DFT results

SrRu2O4 (P42/mmc) by DFT (r2SCAN) -> average volume per atom 15.9 A^3/atom
RuIrTaSe6 (Pmn21) by r²SCAN+rVV10 -> net spin moment 0.00 μ_B/atom